First-principles data

## rutile O₂Ti (space group P4₂/mnm, tetragonal), Al-for-Ti substitution (Al(Ti)), charge 0, spin 1/2, about C1 symmetry, nucleus: Ti with 6 O at 1.82 to 2.16 Å, 2.16 Å from the atom with the most spin
PBEsol on HSE06 geometries results
⁴⁷Ti Fermi contact term a_iso: 1.85 MHz
anisotropic HFCC b(⁴⁷Ti) in A∥ = A_iso + 2b: 0.13 MHz
C_Q(⁴⁷Ti): 19.3 MHz
net unpaired spin inside the atomic Voronoi polyhedron: -0.014 electrons